Calculated properties

Al3Nb in #139, (101)-oriented surface, outer planes as cut: Nb/Al/Al/Al at depths of 0.0/0.9/1.8/2.6 Å, axes: 3.8 × 3.8 × 8.6 Å | optB88-vdW//rev-vdW-DF2 (remark: not checked against measurements) | WF 3.54 eV
baddeleyite-type HfO2, nearest-neighbor C_{O}–Vac_{O} pair, charge 0, on the O site with 3 Hf at 2.04 to 2.14 Å and the O site with 4 Hf at 2.14 to 2.25 Å | DFT (r2SCAN) | mean Bader charge per atom for 2 Hf atoms lying 1.9 Å from the defect center 2.45 e | Bader charge on a single Hf atom at 2.7 Å from the defect centre 2.56 e | mean Bader charge per atom for 2 O atoms lying 2.7 Å from the defect center -1.33 e | mean Bader charge per atom for 3 O atoms lying 2.9 Å from the defect center -1.33 e | mean Bader charge per atom for 2 O atoms lying 3.0 Å from the defect center -1.33 e | Bader charge on a single Hf atom at 3.1 Å from the defect centre 2.56 e
B substituting for Si at the coincidence interface of Si-terminated CoSi2(111) with β-Si3N4(0001), substituting for Si 2.3 Å from the interface plane, one solute atom per 0.49 nm², matched at 4:1 surface cells, rotated by 0°, Si3N4 strained by -1.2% and -1.2% | DFT (r2SCAN) (remark: not checked against measurements; an idealized interface, with no sites tried inside the Si3N4) | solute binding energy relative to a substitutional site in bulk CoSi2, negative if bound -1.03 eV
aqueous-phase Ge–F scission of Ge(OH)3-F by H3PO4, 3 further explicit waters, etchant at 1 mol/L, associative path | LC-ωPBE-D3(BJ)/SMD//B3LYP-D4 (remark: this method missed its lab check) | Gibbs free energy of the reactant complex relative to the separated reactants at 25 °C 18.5 kJ mol⁻¹ | free energy of activation from the separated reactants to the first transition state at 25 °C (Ge–O bond formation with 2 hydrogen transfers) 33.0 kJ mol⁻¹ | Gibbs free energy of the intermediate (adduct) relative to the separated reactants at 25 °C 1.5 kJ mol⁻¹ | G_rel of transition state 2 (H transfer and Ge–F bond rupture, 25 °C, zero at the isolated reactants) 38.4 kJ mol⁻¹ | ΔG(separated reactants → product complex) at 25 °C 28.1 kJ mol⁻¹
β-N4Si3 in #176, interstitial boron diffusion, path: the lowest for long-range travel along one line, charge +1 | DFT (r2SCAN) (remark: a rival form or path lies close; not checked against measurements) | migration barrier at a hydrostatic volumetric strain of -1.5% 1.040 eV | migration barrier at a hydrostatic volumetric strain of +1.5% 0.729 eV | activation energy for migration under -2% biaxial strain in the (001) plane 1.351 eV | activation energy for migration under +2% biaxial strain in the (001) plane 0.440 eV | lowest migration barrier over all orientations with uniaxial stress along [100] giving -1% strain 0.922 eV | lowest migration barrier over all orientations with uniaxial stress along [100] giving +1% strain 0.770 eV
4H-CSi, Fe_{Si}, on the 2b site with 4 C neighbours at a mean 1.89 Å | DD-RSH-CAM | nearest-neighbour Fe–C distance, charge state -2 2.06 angstrom | off-center distance of the Fe dopant, charge state -2 0.01 angstrom
pair of neutral K and Bi atoms in vacuum, lowest electronic state found, spin-unrestricted | scalar-relativistic r²SCAN | expectation value of the S² operator with the atoms 1.3 Å apart 0.00 | expectation value of the S² operator with the atoms 1.4 Å apart 0.00 | expectation value of the S² operator with the atoms 1.5 Å apart 0.00 | expectation value of the S² operator with the atoms 1.6 Å apart 0.00 | expectation value of the S² operator with the atoms 1.8 Å apart 0.00 | expectation value of the S² operator with the atoms 2 Å apart 0.00
gas-phase abstraction Ru(cymene)(chd) + OH → Ru(cyclo[C(C(CH3)2)CHCHC(CH3)CHCH])(chd) + H2O, chd: 1,3-cyclohexadiene, cymene: p-cymene | transition-state theory with Eckart tunneling on ωB97M-V//ωB97X-D3(BJ) (remark: not checked against measurements; overstated, as the saddle lies below the reactants) | log10 of the ratio of reaction rate to collision rate at 100 °C in the high-pressure limit 0.0 | log10 of the ratio of reaction rate to collision rate at 200 °C in the high-pressure limit -0.2 | log10 of the ratio of reaction rate to collision rate at 300 °C in the high-pressure limit -0.6 | log10 of the ratio of reaction rate to collision rate at 400 °C in the high-pressure limit -1.0
Si0.5Ge0.5(100)(2×1) with one H per dimer atom, etch step (*Ge)(*GeH)(*Si)SiH + H2O(g) → (*Ge)(*GeH)(*Si)Si(OH) + H2(g) (H2O replacing H), at a site where one Si atom starts bonded to H at 1.49, Si at 2.36, Ge at 2.40, Ge at 2.45 Å, 1.22 nm² cell | r²SCAN+rVV10 (remark: one random arrangement of the alloy) | ZPE correction to the activation energy from the adsorbed state -0.11 eV | ZPE(TS) − ZPE(separated reactants) -0.05 eV | ZPE correction to the adsorption energy before reaction 0.06 eV | difference in zero-point vibrational energy between the separated products and the separated reactants -0.14 eV
amorphous InGaO_x (In/Ga = 3/1), O atom (bonded to 2 In and 1 Ga at 1.86 to 2.14 Å), defect-free, quenched sample 2 | DFT (r2SCAN) (remark: such values missed their lab check; a learned potential made the glass) | nuclear quadrupole coupling constant C_Q of ¹⁷O 4.57 MHz | quadrupolar asymmetry parameter η_Q 0.26
one added water molecule (whole or as two hydroxyls) in amorphous Ga-Zn oxide (Ga:Zn = 1:1), at a site beside a void where it rests at charge 0 as two hydroxyls, with O bonded to Zn at 1.96 Å, Zn at 2.02 Å, Zn at 2.14 Å, and O bonded to Zn at 1.95 Å, Zn at 1.99 Å, Zn at 2.35 Å, Fermi level at the conduction band minimum, against water vapour | hybrid DFT (HSE06) (remark: a learned potential made the glass; not checked against measurements, and a related check on crystals missed; without dispersion; one site in one model) | formation energy in charge state 0 -0.29 eV
CaGa4 in I4/mmm, r2SCAN structure | LAK | G/A (ballistic) across (001) 0.195 ×10¹⁵ S/m² | G/A (ballistic) across (100) 0.429 ×10¹⁵ S/m² | G/A (ballistic) across (110) 0.406 ×10¹⁵ S/m² | G/A (ballistic) across (101) 0.402 ×10¹⁵ S/m² | G/A (ballistic) across (111) 0.394 ×10¹⁵ S/m²
a-In–Ga–Zn–O with cation ratio In:Ga:Zn = 3:1:2, O atom (bonded to 3 In and 1 Zn; 2.76 Å from the defect) at interstitial H (charge -1; as H on metal; nearest metals In at 1.7 Å, Ga at 1.9 Å, Zn at 2.9 Å, Ga at 3.0 Å and Ga at 3.2 Å) | HSE06 on r²SCAN geometries (remark: such values missed their lab check; a learned potential made the glass; usually not the lowest form at this charge) | nuclear quadrupole coupling constant C_Q of ¹⁷O 4.27 MHz
Si(100)-(2×1), with one NH2 and one H on each dimer, and every NH2 on the same side of the row, recoil ejection of Si(NH2) from the surface, kick along the outward normal to the group Si(NH2) as a whole, which has 3 Si-Si bonds to the surface and whose Si lies 2.25 Å below the highest atom, 1.18 nm² cell at 0 K, one trajectory after a recoil of 8.5 eV | r²SCAN molecular dynamics | change in Si(NH2) height from 0 to 107.12 fs 3.52 angstrom | change in Si(NH2) height from 0 to 137.97 fs 4.00 angstrom
P42/nmc tetragonal Hf0.5Zr0.5O2 containing 6.25% germanium on the metal sites, clamped to the polar phase's (111) plane at -3% biaxial strain, in its own lowest orientation, one quasi-random Hf15Zr15Ge2O64 cell | DFT-PBEsol (remark: not checked against measurements; the tetragonal cell is distorted, and is tetragonal only on average) | one third of the trace of the optical dielectric tensor 5.14
gaseous TaF5(NH3), name: amminepentafluorotantalum | ωB97X-D3(BJ) | E_ZPE 1.373 eV
copper at a Σ7 (321)[-111] symmetrical tilt grain boundary in face-centered cubic aluminum, substituting for Al, 3.35 solute atoms per nm² | LAK + Landauer transport (remark: the same calculation in r2SCAN missed its lab check on pure metals' clean boundaries; may not be converged) | added area-specific resistance vs. the undoped boundary 0.049 fΩ m² | area-specific resistance 0.438 fΩ m² | R̄ 37.5 % | area-normalized Landauer conductance 0.8561 ×10¹⁵ S/m²
CaCo2Si2 in #139 | RPBE (remark: not checked against measurements) | squared Drude plasma frequency (ħω_p)² along a 12.4 eV² | squared Drude plasma frequency (ħω_p)² along c 20.8 eV²
clean (110) surface of tungsten, reaction [C2H5S]* + HfCl4 → Cl* + [C2H5S]HfCl3* at a full inhibitor layer of ethanethiol (bound by EtSH → C2H5S* + ½ H2; 6.1 per nm²), less one molecule per cell,, 1.48 nm² cell | rev-vdW-DF2//r²SCAN+rVV10 (remark: not checked against measurements; the top may be a constrained point on the way into the layer) | energy of the transition state with respect to the separated reactants 0.18 eV
Zn,O-codoped wurtzite Al0.67Sc0.33N with 2.08% of the cation sites occupied by Zn and 2.08% of the anion sites by O, stress-free, one quasi-random Al31Sc16ZnN47O cell | r²SCAN+rVV10 | average Bader charge of Al 2.49 e | average Bader charge of Sc 1.89 e | average Bader charge of Zn 1.06 e | average Bader charge of N -2.28 e | average Bader charge of O -1.51 e
amorphous In-Ga-Zn oxide (In:Ga:Zn = 4:2:3), Zn atom (bonded to 5 O at 1.94 to 2.17 Å), defect-free, quenched sample 5 | HSE06 on r²SCAN geometries (remark: such values missed their lab check; a learned potential made the glass) | electric quadrupole interaction constant C_Q(⁶⁷Zn) -9.9 MHz
amorphous In-Ga-Zn oxide (In:Ga:Zn = 10:1:1), In atom (bonded to 5 O at 2.07 to 2.24 Å), defect-free, quenched sample 2 | LAK on r²SCAN geometries (remark: such values missed their lab check, which had only other elements; a learned potential made the glass) | ¹¹⁵In nuclear quadrupole coupling constant (C_Q) -269 MHz
gaseous HfCl2Br⁺, singlet, cation of: bromodichlorohafnium | ωB97X-D3(BJ) | Hf–Cl distance (center to ligand) 2.255 angstrom | Hf–Br distance 2.394 angstrom | Br–Hf–Cl angle 111 degrees | θ(Cl–Hf–Cl) 111 degrees
Cl6NSc4 in #55, r2SCAN structure, axes c < a < b | r²SCAN + Boltzmann transport with a constant relaxation time (remark: this method missed its lab check on Hall coefficients for a constant mean free path; so anisotropic that a polycrystal's value can lie far from the mean; numerically unsure, as it hardly conducts in one direction) | low-field ordinary Hall constant at 295 K for a field applied along the a direction (positive if hole-like) -32.1 ×10⁻¹⁰ m³/C | weak-field ordinary Hall coefficient at 295 K with the magnetic field along the b axis -32.0 ×10⁻¹⁰ m³/C | ordinary weak-field Hall coefficient at 295 K with the field along the c axis (negative for electron-like carriers) 91.0 ×10⁻¹⁰ m³/C | ordinary R_H at 295 K (low-field limit, directional average, negative if electron-like) 8.96 ×10⁻¹⁰ m³/C